First-principles data

## diamond cubic Si, interstitial O atom next to a Zn substitutional (O_i–Zn_Si), charge -1, spin 1/2, about Cs symmetry, nucleus: Si with 4 Si at 2.32 to 2.37 Å, 2.32 Å from the atom with the most spin, mean of 2 alike
HSE06 results
Voronoi spin population of the atom: 0.033 electrons
s-projected spin magnetization within the atom's PAW sphere: 0.003 electrons
local p-channel spin population (PAW-sphere projection): 0.008 electrons
d-orbital spin population in the atom's PAW sphere: 0.003 electrons

## 3C-CSi, silicon–carbon divacancy (V_Si–V_C), 3C polytype, charge +1, spin 3/2, about C3v symmetry, nucleus: Si with 4 C at 1.85 to 1.89 Å, 1.85 Å from the atom with the most spin, mean of 3 alike
HSE06 results
remark: a state with opposed spins is lower; not HSE06's ground state
Voronoi spin population of the atom: 0.009 electrons
s-projected spin magnetization within the atom's PAW sphere: -0.004 electrons
local p-channel spin population (PAW-sphere projection): -0.009 electrons
d-orbital spin population in the atom's PAW sphere: 0.011 electrons

## β-N4Si3 (P63/m), interstitial H atom next to an Al-for-Si substitution (H_i–Al_Si), charge -1, spin 1/2, about Cs symmetry, nucleus: Si with 4 N at 1.73 to 1.74 Å, 2.71 Å from the atom with the most spin
r2SCAN on HSE06 geometries results
remark: this charge is never the stable one
Voronoi spin population of the atom: -0.001 electrons